DFT results

## FeNiGeSi [P21]
SevenNet-0 (machine-learned potential) results
remark: without LO-TO splitting
highest-frequency Γ mode without LO–TO splitting: 375 1/cm

## AgCuIn₄ [I422, #97]
PET-MAD-S 1.6 (machine-learned potential) results
remark: without LO-TO splitting
highest-frequency Γ mode without LO–TO splitting: 175 1/cm

## Cu2WS2Se2 [Fmm2]
MACE-MPA-0+D3(BJ) (machine-learned potential) results
remark: without LO-TO splitting
highest-frequency Γ mode without LO–TO splitting: 403 1/cm

## Zn5S4Se [R3m]
Stillinger-Weber (force field) results
remark: without LO-TO splitting
highest-frequency Γ mode without LO–TO splitting: 467 1/cm